crystal & case & functional & remark & result \\
\hline
ZnO(10-10) (wurtzite, P6_3mc, clean surface) & etch step *ZnF + HF(g) → *ZnF-F + H (on 1 O), where F is shared with Zn (HF splitting its H-F bond; once the site has reacted with 1 HF), A_cell = 1.34 nm² & r²SCAN+rVV10 & not checked against measurements & reactant adsorption energy (negative if bound) -1.18 eV; energy change on forming the product from the separated reactants -1.16 eV; reaction energy of the same dissociation, from separated reactants to the lowest product found (bonding may differ from the equation) -1.27 eV \\
clean GaAs(110) surface & reaction Sb(CH3)3(g) → Sb(CH3)2* + CH3* (dissociative adsorption; Sb(CH3)2 goes to the As atom and CH3 to the Ga atom) at two top atoms that face each other across a trough (bare Ga and bare As), in-plane supercell area 1.35 nm² & HSE06-D3(BJ)//r²SCAN+rVV10 & not checked against measurements & adsorption energy before reaction (negative if bound) -1.41 eV; E(product) − E(separated reactants) -0.99 eV \\
SiO2(101) surface (α-cristobalite) bearing 4.9 OH/nm² as single silanols & reaction O-SiH2(NEt2)* + OH → O-SiH(NEt2)(OH)* + H (ligand's substitution by a radical; following O-H* + SiH2(NEt2)2 → O-SiH2(NEt2)* + HNEt2; the grafted Si is bonded to one O of the surface), in-plane supercell area 1.63 nm² & r²SCAN+rVV10 & not checked against measurements; an electron probably moves on adsorption; the surface has already gained unpaired spins & adsorption energy before reaction (negative if bound) -2.31 eV \\
bare monoclinic HfO2(001) & etch step *HfF3 + HF(g) → *HfF3-F + H (on 1 OH), where F is shared with Hf (HF splitting its H-F bond; once the site has reacted with 3 HF), 1.06 nm² cell & RPBE//r²SCAN+rVV10 & not checked against measurements; the surface is metastable, as it has a lower form & adsorption energy before reaction (negative if bound) -0.39 eV; energy of the product relative to the separated reactants -0.77 eV \\
GaP(110), otherwise clean & reaction H2(g) + Cl* → H* + HCl(g) (exchange with a surface group; the molecule's H atom bonds to the surface group's Cl atom, and the rest of the molecule stays on the surface) at a surface Ga atom, with H bonded to a neighboring P, cell area 1.25 nm² & RPBE//r²SCAN+rVV10 & not checked against measurements; includes a rearrangement of the surface; that state lies past the path's highest saddle & reactant adsorption energy (negative if bound) 0.05 eV \\
bare monoclinic WO3(001) & etch step NF3(g) → F (on 1 W) + NF2 (on 1 O) (NF3 breaking its N-F bond), 1.08 nm² cell & r²SCAN+rVV10 & not checked against measurements & adsorption energy before reaction (negative if bound) -0.51 eV; energy of the product relative to the separated reactants -0.74 eV \\
amorphous Si2N2O surface with 1.7 NH2/nm², 3.4 OH/nm² and 3.4 NH/nm² & etch step (*N)(*O)2Si(NH2) + HF(g) → (*N)(*O)SiF(NH2) + *OH (HF breaking the Si-O back bond, with a neighbouring group of the surface as the proton's relay), at the Si atom initially bonded to two O (1.63, 1.64 Å) and two N (1.71, 1.72 Å), 1.63 Å bond cleaved, 1.18 nm² surface cell & r²SCAN+rVV10 & not checked against measurements; one patch of a glass that a learned potential made; one site of one small amorphous model; the surface is metastable, as it has a lower form & reactant adsorption energy (negative if bound) -0.99 eV; energy change on forming the product from the separated reactants at the most favourable site identified -0.65 eV \\
bare RuO2 film surface, (110) orientation & reaction NH3 → NH2* + H* (dissociative adsorption), in-plane supercell area 1.18 nm² & r²SCAN+rVV10 & not checked against measurements; r2SCAN+rVV10's magnetism here may be an artefact & adsorption energy before reaction (negative if bound) -1.94 eV; E(product) − E(separated reactants) -1.39 eV \\
bare InP film surface, (110) orientation & reaction H2S → SH* + H* (dissociative adsorption), in-plane supercell area 1.47 nm² & rev-vdW-DF2//r²SCAN+rVV10 & not checked against measurements & adsorption energy before reaction (negative if bound) -0.79 eV; E(product) − E(separated reactants) -1.02 eV \\
β-Si3N4(0001) with NH2 at 6.0 × 10¹⁴ cm⁻² and NH at 6.0 × 10¹⁴ cm⁻² & reaction N-Ta(NtBu)(NEt2)2* + N2H4 → N-Ta(NtBu)(NEt2)(NHNH2)* + HNEt2 (co-reactant's ligand exchange; following N-H* + Ta(NtBu)(NEt2)3 → N-Ta(NtBu)(NEt2)2* + HNEt2; the grafted Ta is bonded to one NH of the surface), A_cell = 1.50 nm² & r²SCAN+rVV10 & not checked against measurements & reactant adsorption energy (negative if bound) -0.60 eV; ΔE_rxn (separated reactants → separated products) -0.31 eV; reaction energy from isolated reactants to adsorbed products (before desorption) -0.10 eV \\
otherwise clean GaN(11-20) & reaction H2O(g) + Cl* → OH* + HCl(g) (exchange with a surface group; the molecule's H atom bonds to the surface group's Cl atom, and the rest of the molecule stays on the surface) at a surface Ga atom, a neighbouring N bears H, 1.14 nm² cell & RPBE//r²SCAN+rVV10 & not checked against measurements & reactant adsorption energy (negative if bound) -0.99 eV; ΔE_rxn (separated reactants → separated products) 0.58 eV \\
glassy HfOF2 & ligand transfer F* + SiHCl(CH3)2 → Cl* + SiHF(CH3)2, which hands Cl to a top Hf atom (originally bonded to 6 F), 1.39 nm² slab cell & r²SCAN+rVV10 & not checked against measurements; one site of one small amorphous model & adsorption energy before reaction (negative if bound) -1.00 eV; ΔE_rxn (separated reactants → separated products) -0.13 eV; reaction energy from the separated reactants to the adsorbed products, before desorption -0.82 eV; E_des of the gaseous product 0.69 eV \\
clean InAs(001)-β2(2×4) & reaction AsH2C(CH3)3(g) → AsHC(CH3)3* + H* (dissociative adsorption; AsHC(CH3)3 goes to the In atom and H to the As atom) at a threefold atom at the trench's edge and the dimer atom that it bears (bare In and bare As), 2.96 nm² cell & RPBE//r²SCAN+rVV10 & not checked against measurements & adsorption energy before reaction (negative if bound) -0.02 eV; E(product) − E(separated reactants) 0.13 eV \\
Si(001)-(2×1):H surface with SB steps of the rebonded type, bare only at the reaction site & reaction B2H6(g) → BH3* + BH3(g) (dissociative adsorption) at two neighbouring rebonded atoms at a step's foot (bare Ge and bare Ge), in-plane supercell area 4.73 nm² & HSE06-D3(BJ)//r²SCAN+rVV10 & not checked against measurements & adsorption energy before reaction (negative if bound) -0.31 eV; ΔE_rxn from the separated reactants to the separated products 0.75 eV \\
Ge(100)-(2×1):Br with one Br per dimer atom & etch step (*Ge)2GeBr2 + H2O(g) → (*Ge)GeBr2(OH) + *GeH (H2O breaking the Ge-Ge back bond; once the site has reacted with 1 Br2), A_cell = 1.28 nm² & HSE06-D3(BJ)//r²SCAN+rVV10 with a ωB97M-V cluster correction & not checked against measurements; includes the strain of a crowded layer; one ligand starts as a bridge to another atom & reactant adsorption energy (negative if bound) -0.26 eV \\
hydroxylated monoclinic ZrO2(-111), with 2.3 terminal OH, 2.3 bridging OH and 2.3 H2O per nm² & reaction O-H* + Zr(NMe2)4 → O-Zr(NMe2)3* + HNMe2 (first ligand exchange), 1.33 nm² cell & r²SCAN+rVV10 & not checked against measurements; other bonds change too & adsorption energy before reaction (negative if bound) -1.66 eV; ΔE_rxn from the separated reactants to the separated products -2.05 eV; reaction energy from separated reactants to adsorbed products, before desorption -1.92 eV \\